crystal & symmetry & case & theory & remark & result \\
\hline
orthorhombic ScSF & Cmcm & - & r2SCAN meta-GGA & - & density 3.13 g/cm³; energy above competing phases 48 meV/atom; cohesive energy 5.68 eV/atom \\
antiperovskite Ca3BiN & Pm-3m & - & r²SCAN+rVV10 & - & density 4.95 g/cm³; energy above competing phases -130 meV/atom; cohesive energy 4.06 eV/atom \\
NaLaMgTeO6 & P21/m & - & r²SCAN+rVV10 & - & energy of formation -2.50 eV/atom \\
tetragonal Sr$_2$CuAl$_7$ & P4mm & - & r2SCAN meta-GGA & - & volume 21.1 Å³/atom \\
spinel MgAl$_5$O$_7$N & R3m & - & HSE06 hybrid DFT & - & theoretical least direct gap 5.78 eV \\
monoclinic TaNb$_5$C$_4$ & C2/m & F as a dilute alloying solute & r2SCAN meta-GGA & - & heat of solution of F on C's site -2.05 eV; heat of solution of F on C's site at saturation 2.07 eV; change of volume by one atom of F on C's site 3.0 Å³ \\
rhombohedral LuMg$_2$Cr$_3$S$_8$ & R$\bar{3}$m & (01$\bar{1}$2) slab & r2SCAN meta-GGA & - & adsorption energy of whole H2 in r2SCAN -0.24 eV \\
cubic MgHg$_3$Te$_4$ & P$\bar{4}$3m & - & derived from HSE06, and from the study of doping limits (r²SCAN+rVV10, against HSE06's band edges) & - & span between the two doping limits 1.00 eV \\
tetragonal La$_2$Y$_2$O & P4/mmm & - & r2SCAN meta-GGA & - & bulk modulus 51 GPa \\
rhombohedral Sr$_3$GdRhO$_6$ & R$\bar{3}$c & - & r2SCAN meta-GGA & - & bulk modulus 117 GPa \\
tetragonal ZnBe$_3$Te$_4$ & I$\bar{4}$2m & - & G0W0 with spin-orbit coupling & - & theoretical band gap 2.91 eV \\
Ruddlesden-Popper Sr2HfO4 & I4/mmm & (101) surface & r²SCAN+rVV10 & may be polar & surface energy 1.94 J/m2 \\
hexagonal Er$_3$CuAu$_2$Al$_3$ & P$\bar{6}$2m & - & r2SCAN meta-GGA & - & shear modulus 49 GPa; Young's modulus 126 GPa \\
orthorhombic Rh$_3$B & Pnma & (110) slab & r2SCAN meta-GGA & - & work function 5.12 eV \\
Ti4N & Cmmm & (201) surface & the study of adsorption in HSE06 (starting from r²SCAN's structures) & - & adsorption energy of H by HSE06 -1.564 eV \\
La3VO6 & Cmc21 & - & r²SCAN+U+rVV10 & - & density 5.91 g/cm³; energy above competing phases 85 meV/atom \\